First-principles data

formula & symmetry & case & theory & result \\
\hline
Hf2Ir2MoWZr2 & #115 & - & PBEsol & density of states within about 0.4 eV of the Fermi energy 0.774 states/eV per atom; ΔE_mix vs. F-43m HfZrMoIr and F-43m HfZrWIr 0.378 meV/atom \\
Co4Fe3 & #166 & v(Fe)^× (next to 7 Co and 1 Fe), supercell size: 28 atoms & r2SCAN & density of states within about 0.4 eV of the Fermi energy 0.528 states/eV per atom; spin polarization around the Fermi energy -51.49 %; total magnetic moment per cell 60.02 μB; highest spin magnetic moment among all atomic sites 2.965 μB \\